DFT results

ferroelectric Pca2_1 Hf₀.₅Zr₀.₅O₂(001) film sandwiched between O-terminated IrO₂(100) electrodes under short-circuit conditions, 8 cation planes thick, ordered alloy, rutile IrO2 strained to fit the film, abrupt single-domain model, polarization counted from cubic fluorite, with 1/2 N added for each outermost cation at its top interface, polarized toward the top interface by r2SCAN+rVV10 (remark: not checked against measurements; the reference film became distorted at an interface) → shift of the top interface's electron barrier from the stoichiometric interface's 0.93 eV
short-circuited Ir(111)/Hf₀.₅Zr₀.₅O₂(111)/Ir(111) capacitor with the film in the ferroelectric Pca2_1 phase, 6 cation planes thick, ordered alloy, fcc Ir strained to fit the film, abrupt single-domain model, polarization counted from cubic fluorite, with 1/2 O added and 1/2 H added for each outermost cation at its top interface, polarized away from the top interface by PBEsol on r2SCAN+rVV10 geometries (remark: not checked against measurements) → shift of the top interface's electron barrier from the stoichiometric interface's 0.40 eV
short-circuited Rh(111)/Hf₀.₅Zr₀.₅O₂(111)/Rh(111) capacitor with the film in the ferroelectric Pca2_1 phase, 6 cation planes thick, ordered alloy, fcc Rh strained to fit the film, abrupt single-domain model, polarization counted from cubic fluorite, with 1/2 O removed and 1/2 N added for each outermost cation at its top interface, polarized away from the top interface by PBEsol on r2SCAN+rVV10 geometries (remark: not checked against measurements) → shift of the top interface's electron barrier from the stoichiometric interface's -0.17 eV
wurtzite-phase Al₀.₆₇Sc₀.₃₃N (0001) layer between two grounded Ti-terminated TiN (111) contacts, 8 cation planes thick, ordered alloy with zigzag chains of the rarer cation, rock-salt TiN strained to fit the film, abrupt single-domain model, with 1/3 H added for each outermost cation at its top interface, polarized toward the top interface by LDA on r2SCAN+rVV10 geometries (remark: not checked against measurements; the electrode is strained by up to 5.6%) → shift of the top interface's electron barrier from the stoichiometric interface's -0.25 eV